Computed values

| compound | space group | system | method | remark | substitution energy [eV] |
|---|---|---|---|---|---|
| PtSi3As2 | P1 | Ga substituting for Si (site 1 of 6), 1 in 18 | PET-OMat-S (machine-learned potential) | - | 0.08 |
| NbSe2 | #194 | Nb-site Pt (Pt_Nb) (site 2 of 2), 1 of 16 replaced | OFR2 | doubtful: it includes the strain energy of another functional's geometry | 2.20 |
| Nb3NaO8 | #59 | Nb-site Zr (Zr_Nb) (4-fold site), 1 of 12 replaced | PBEsol | - | 0.78 |
| NiRh2YB | #10 | Ni-site Ag (Ag_Ni), 1 of 6 replaced | optB88-vdW | doubtful: it includes the strain energy of another functional's geometry | 1.30 |
| wurtzite-stannite Cu2ZnGeS4 | Pmn21 | P substituting for S (site 1 of 3), 1 in 16 | PET-OMat-S (machine-learned potential) | - | 0.98 |
| TlAuS2 | #127 | Tl-site Ga (Ga_Tl), 1 of 8 replaced | revTPSS | doubtful: it includes the strain energy of another functional's geometry | 0.73 |
| RhTi2Sr3O9 | #164 | Ti-site Fe (Fe_Ti), 1 of 6 replaced | r2SCAN | doubtful: the run may have ended in a false, metastable or unconverged electronic or spin state | 6.53 |
| CuK2P | #63 | Cu-site Ni (Ni_Cu), 1 of 8 replaced | r2SCAN | - | 0.49 |
| NaCuZrS3 | Cmcm | Co substituting for Cu, 1 in 6 | PET-OMat-S (machine-learned potential) | - | 0.47 |
| Zn7Pd2Sc3 | #12 | Pd-site Pt (Pt_Pd), 1 of 6 replaced | PET-OMat-S (machine-learned potential) | - | -0.30 |
| PdPt2Ge | #69 | Ge-site Sn (Sn_Ge), 1 of 8 replaced | r2SCAN | - | -0.09 |
| PdSe2 | #205 | Pd-site As (As_Pd), 1 of 8 replaced | PBEsol | - | 1.32 |
| Ga2Cu3Y | #191 | Ga-site Zn (Zn_Ga), 1 of 12 replaced | HSE06 | - | 0.32 |
| Pd5Ti3 | #123 | Pd-site Mg (Mg_Pd) (next to 5 Pd and 5 Ti), 1 of 20 replaced | r2SCAN | - | 0.59 |
| CuBC4N4 | #215 | Cu-site W (W_Cu), 1 of 4 replaced | r2SCAN | - | 3.44 |
| cubic CaSiO3 perovskite | Pm-3m | Ba substituting for Ca, 1 in 8 | r²SCAN+D3(BJ) | - | 2.26 |
| NaPbIrH6 | F-43m | Mn substituting for Ir, 1 in 4 | r²SCAN+rVV10 | - | 2.47 |
| HfIn2SiO7 | #8 | In-site Ge (Ge_In), 1 of 6 replaced | r²SCAN+rVV10 | - | 2.15 |
| ordered Hf0.5Zr0.5Zn2 | #216 | Hf-site Y (Y_Hf), 1 of 4 replaced | r²SCAN+rVV10 | - | -0.08 |
| ordered In0.4Al0.6P | #5 | In-site Cd (Cd_In), 1 of 6 replaced | HSE06 | doubtful: it includes the strain energy of another functional's geometry | 1.69 |
| Zn2AgZr | #123 | Zn-site Cu (Cu_Zn), 1 of 16 replaced | OFR2 | doubtful: it includes the strain energy of another functional's geometry | 0.38 |
| AuSrSbSe3 | #11 | Sr-site Y (Y_Sr), 1 of 4 replaced | PBEsol | - | -0.14 |
| NbS | P-3m1 | Mn substituting for Nb, 1 in 18 | SCAN+rVV10 | doubtful: it includes the strain energy of another functional's geometry | 0.40 |
| wurtz-stannite FeCu2SiS4 | - | Si-site Ge (Ge_Si), 1 of 4 replaced | PBEsol | - | 0.78 |